Computed values

Q: What does LDA give for a CuLa3(110) slab (P4/mmm) (10.3 Å film)?
A: The work function is 2.99 eV.

Task: estimate the LDA result for ZrNbRu2 (P4/mmm).
Answer: density of states within about 0.4 eV of the Fermi level 1.010 states/eV per atom

Q: What does r2SCAN-L give for a GaVHf(100) slab (P4/nmm) (9.2 Å film)?
A: The density of states within about 0.2 eV of the Fermi level is 1.040 states/eV per atom.

Q: What does PBEsol give for an Al3GaW3Ge2(001) slab (C2) (13.3 Å film)?
A: The surface energy is 2.15 J/m².